Calculated properties

According to r2SCAN meta-GGA, Sc4AuSiC2 (space group P-6m2) has a reflection dip wavelength λ_dip of 510 nm and a reflectance R(λ_dip) of 55 %.